We ran TASK on C on Si's site with added H near the interface of HfO2 on Si(001) (3.2 Å into the Si from interface 1, the upper (001) face of Si against HfO2) (remark: one site in one model; a metastable level in HSE06; the same calculation in HSE06 missed its lab check) and found that its thermodynamic charge-state transition energy (0/-1) from the top of the silicon valence band is 0.53 eV.
We ran LDA on r2SCAN+rVV10 geometries on a free-standing (010) slab of polar orthorhombic (Pca21) HfO2 with 6 cation layers (polar axis c, 2×1 cell, bare, 2 La for Hf and 1 O vacancy per 53 Å² cell, dopants in the middle layers) (remark: not checked against measurements; includes the doped film's leaving its phase) and found that its La dissolution energy from hexagonal-phase La2O3, with monoclinic HfO2 as by-product is -0.403 eV per La.
We ran CCSD(T)//ωB97X-D3(BJ) on the gas-phase dissociative electron attachment e⁻ + Mo(NtBu)Br → MoBr + NtBu⁻ (remark: not checked against measurements; some of this molecule's thresholds have a large triples correction) and found that its minimum energy thermochemically required for the reaction at 0 K is 4.61 eV.
When a C atom (in C5H7O2; bonded to H and 2 C) of reacted acetylacetone (enol) (split into C5H7O2 (on Zn) and H (on O)) on ZnO(10-10) (wurtzite), fluorinated, 11.9 F per square nanometre (coverage 0.75 × 10¹⁴ cm⁻²) is calculated with r2SCAN ΔSCF on r2SCAN+rVV10 geometries (remark: not checked against measurements; the surface is metastable, as it has a lower form; other products may be lower), the ΔE_B(C 1s) relative to gas-phase acacH (C bonded to H and 2 C) is 0.30 eV, the initial-state part of the C 1s shift (relative to C bonded to H and 2 C in gaseous Hacac) is 1.54 eV and the final-state (screening) part of the C 1s shift (relative to C bonded to H and 2 C in gaseous Hacac) is -1.24 eV.
We ran HSE06 + transition-state theory with a kT/h prefactor on an O vacancy near the interface of SiO2 on Si(001) (model 3) (0.1 Å into the amorphous SiO2 from interface 1, total charge +1, reaction: Si-H-Si → Si-Si + H on a nearby anion) (remark: one path at one site in one model; more than one step, with one saddle converged; not checked against measurements) and found that its lg(k_f/s⁻¹), ZPE-corrected, at 125 °C is -9.4, its lg(k_f/s⁻¹), ZPE-corrected, at 400 °C is 0.0, its log10 of the ZPE-corrected reverse rate constant in s⁻¹ at 125 °C is 0.3 and its log10 of the ZPE-corrected reverse rate constant in s⁻¹ at 400 °C is 5.7.
When a Zn atom (bonded to 4 O; 3.18 Å from the defect) at an O vacancy (charge 0; the missing O was bonded to 1 In and 3 Zn; nearest metals Zn at 1.7 Å, Zn at 1.9 Å, Zn at 2.0 Å, In at 2.6 Å and Zn at 3.1 Å) in amorphous oxide of In and Zn in the atomic ratio 1:5 is calculated with LAK on r2SCAN geometries (remark: such values missed their lab check; a learned potential made the glass; it may ionize in a larger cell; the sign means little, as η is near 1), the ⁶⁷Zn C_Q is -11.0 MHz.
When an O atom (bonded to 1 In and 3 Zn; 3.83 Å from the defect) at an O vacancy holding one H (charge -1; as H on metal; the missing O was bonded to 1 In and 2 Zn; nearest metals Zn at 1.9 Å, Zn at 2.0 Å, In at 2.4 Å, In at 2.7 Å and Zn at 2.8 Å) in In-Ga-Zn oxide (amorphous, 5:1:6 metal atomic ratio) is calculated with HSE06 on r2SCAN geometries (remark: such values missed their lab check; a learned potential made the glass; metals trap two of the electrons, and in HSE06 such forms are almost never as stable as charge +1), the ¹⁷O QCC (C_Q) is -1.77 MHz.
When a lone Ag adatom on 1.5% biaxially compressed Mo(110) is calculated with r2SCAN+rVV10 (remark: not checked against measurements), the activation energy for adatom hopping along the easiest direction is 0.181 eV.
We ran RPBE//r2SCAN+rVV10 on the reaction Ni(THF)2* + 2 Cl* → NiCl2(THF)2(g) at the added Ni atom (originally bonded to 4 Cl) on NiCl2(10-14) with an extra NiCl2 formula unit (1.44 nm² surface cell) (remark: not checked against measurements) and found that its energy cost of releasing the etch product from the surface into the gas phase is 0.29 eV.
We ran transition-state theory with Eckart tunneling on r2SCAN-D4//ωB97X-D3(BJ) on the gas-phase formation of SnH4 and AlH2(CH3) from SnH3(CH3) and AlH3 via ligand exchange (remark: not checked against measurements) and found that its log10(k_∞/cm³ molecule⁻¹ s⁻¹) at 100 °C is -17.3, its log10(k_∞/cm³ molecule⁻¹ s⁻¹) at 200 °C is -16.4, its log10(k_∞/cm³ molecule⁻¹ s⁻¹) at 300 °C is -15.8 and its log10(k_∞/cm³ molecule⁻¹ s⁻¹) at 400 °C is -15.3.
When an N vacancy near the interface of Si3N4 on the polar faces of GaN (depth 1.8 Å in a-Si3N4 from interface 2 with the N face (000-1) of GaN, site with 3 Si neighbours) is calculated with TASK (remark: one site in one model; the same calculation in HSE06 missed its lab check), the (+2/+1) charge transition level above the VBM of GaN is 1.41 eV and the (+1/-1) charge transition level above the VBM of GaN is 2.11 eV.
We ran HSE06 ΔSCF on r2SCAN+rVV10 geometries on a surface In atom (bonded to 5 O, and to Cl of the adsorbate; 1.3 Å below the adsorbate-free surface's top heavy atom) beside reacted HCl (split into Cl (on In) and H (on O)) on surface-hydroxylated bixbyite-structured In2O3(111) bearing 3.4 bridge-bonded OH per nm² (coverage 0.56 × 10¹⁴ cm⁻²) (remark: its lab check passed, but had no case like this; its calibration, in a metal, may not carry over; other products may be lower) and found that its In 3d5/2 BE (vs. E_vac of the adsorbate-free surface, one-point calibration to experiment) is 448.83 eV.
When an In atom (neighbours O at 2.13, 2.14, 2.19 and 2.23 Å; H at 1.83 Å; nearest metal Ga at 2.96 Å; 1.83 Å from the defect) at an O vacancy holding one H (charge -1; as H on metal; the missing O was bonded to 2 In and 1 Ga; nearest metals Ga at 1.7 Å, In at 1.8 Å, In at 2.2 Å, Ga at 3.1 Å and Ga at 3.4 Å) in In-Ga-Zn oxide (amorphous, 3:2:1 metal atomic ratio) is calculated with r2SCAN ΔSCF (remark: not checked against measurements; a learned potential made the glass; it may ionize in a larger cell; metals trap two of the electrons, and in HSE06 such forms are almost never as stable as charge +1; without the cell's charged background, about 0.2 eV higher per unit of positive charge), the In 3d core-level binding energy shift relative to the In average in the defect-free film is 0.07 eV.
We ran RPBE on an Al vacancy next to a C interstitial in Al3Y (P63/mmc) (remark: not checked against measurements; probably only metastable against splitting into two defects) and found that its relative formation energy of C (most stable site = 0) under extreme Al-rich conditions, at which a native defect forms at no energy cost is 2.07 eV, its relative formation energy of C (most stable site = 0) under extreme Y-rich conditions, at which a native defect forms at no energy cost is 1.04 eV and its relative formation energy of C (most stable site = 0) at chemical potentials midway between the two limits is 1.55 eV.
When SiHI2 on Si-terminated TaSi2(10-12) with 11.8 preadsorbed Si atoms per nm² (surface cell area 1.53 nm²) is calculated with RPBE//rev-vdW-DF2 (remark: the same calculation in rev-vdW-DF2 missed its lab check on clean surfaces), the formation energy taking HI(g), SiH4(g) and H2(g) as reference states is -1.71 eV.
We ran HSE06 on r2SCAN geometries on an O atom (bonded to 2 In and 1 Zn; 2.85 Å from the defect) at interstitial H (charge -1; as H on metal; nearest metals Zn at 1.7 Å, In at 1.9 Å, Zn at 2.8 Å, Zn at 3.0 Å and Zn at 3.4 Å) in amorphous In-Zn oxide (In:Zn = 2:1) (remark: such values missed their lab check; a learned potential made the glass; usually not the lowest form at this charge; includes a lasting rearrangement of the glass) and found that its ¹⁷O QCC (C_Q) is 5.19 MHz.
We ran PBEsol on the band of the antisymmetric C-H stretch of CH3 bonded to three Ru (one mode per cell) at the reacting site before the step Me* + H* → CH4 (earlier: CH4 dissociates at a bond to H) on bare Ru(0001) surface (cell area 1.0 nm²) (remark: not checked against measurements) and found that its IR intensity per cell with the field normal to the surface is 0.0 km/mol.
When a W interstitial in α-Al2O3 (R-3c) (charge +2, spin 1, about S6 symmetry, nucleus: O with 4 Al at 1.86 to 2.00 Å, 3.3 Å from the atom with the most spin, mean of 6 alike) is calculated with DD-PBE0 on HSE06 geometries, the isotropic part of the ¹⁷O hyperfine tensor is 0.52 MHz, the axial component of the ¹⁷O hyperfine tensor, (A∥ − A_iso)/2 is -0.23 MHz, the ¹⁷O quadrupole coupling constant is 2.34 MHz and the local spin population from Voronoi analysis is 0.002 electrons.
We ran harmonic transition-state theory on r2SCAN+rVV10//rev-vdW-DF2 on the reaction SiHOCH(CH3)2* → SiOCH(CH3)2* + H* on Si/Ti-terminated C54-TiSi2(131) (axes a < b < c) (remark: the same calculation in rev-vdW-DF2 missed its lab check on barriers) and found that its log10 of the rate constant of the forward reaction in s⁻¹ at 200 °C is 6.4, its log10 of the rate constant of the forward reaction in s⁻¹ at 300 °C is 7.6, its log10 of the rate constant of the forward reaction in s⁻¹ at 400 °C is 8.4 and its 300 °C reverse rate constant per site at unit coverages, log10(k/s⁻¹) is 8.4.
We ran PBEsol on HSE06 geometries on an O vacancy next to a W dopant on a Hf site in HfZrO4 (Pc) (polar o-phase, (001) planes stacked Hf/Zr/Hf/Zr, q = +3, spin state S = 1/2, O site with a first shell of 2 Hf + 2 Zr at d_avg = 2.19 Å, local symmetry ~C1) and found that its sum of Hf atomic spin populations is 0.02 electrons, its sum of O atomic spin populations is 0.27 electrons, its sum of W atomic spin populations is 0.63 electrons and its sum of Zr atomic spin populations is 0.08 electrons.
When the band of the bend of OH bonded to Si (mixed with the rock of CH3 bonded to N; the highest in wavenumber of 4 such; one mode per cell) at the reacting site after the step O-H* + Hf(NMe2)4 → O-Hf(NMe2)3* + HNMe2 on 4H-SiC(0001), with one OH on each top Si atom (1.0 nm² cell) is calculated with rev-vdW-DF2 (remark: not checked against measurements; an idealized termination; the product may have lower forms), the IR intensity per cell with the field normal to the surface is 34 km/mol.
We ran r2SCAN+rVV10 on a 3-atom Pd cluster on bare CoSi2(111), ending in a Si-Co-Si trilayer (lowest flat-lying form) and found that its shortest Pd-Pd distance in the cluster is 2.80 Å, its shortest adsorbate–Si(surface) distance is 2.39 Å, its Σq_Bader over the cluster atoms is -1.08 e, its cluster net spin magnetic moment from Hirshfeld analysis is 0.0 Bohr magnetons and its energy to detach the cluster from the support with its shape held frozen (positive if bound) is 12.17 eV.
When a surface Hf atom (bonded to 4 O and 4 F; 2.4 Å below the adsorbate-free surface's top heavy atom) beside reacted AlHMe2 (split into CH3Al (on F) and CH4 (with no bond to the surface)) on monoclinic HfO2 (-111) surface after fluorination (18.3 × 10¹⁴ F atoms/cm²) (coverage 0.76 × 10¹⁴ cm⁻²) is calculated with r2SCAN on r2SCAN+rVV10 geometries (remark: the surface is metastable, as it has a lower form; other products may be lower), the Bader charge on Hf in the ground state is 2.27 e.
We ran LC-ωPBE-D3(BJ)/SMD//B3LYP-D4 on the aqueous cleavage of the Ge-Ge bond of GeH3-GeH3 (a cluster model of germanium) by water (helped by NH3) (1 M etchant, +3 explicit H2O, direct reaction, no adduct formed) (remark: this method missed its lab check; ωB97M-V's barriers for Ge and SiGe are far above those from measured etch rates) and found that its ΔG‡ at 25 °C (maximum rise in G from the reactants or any prior minimum) is 140.5 kJ mol⁻¹ and its log10 of the per-bond transition state theory rate in s⁻¹ at 25 °C in 1 M etchant is -11.8.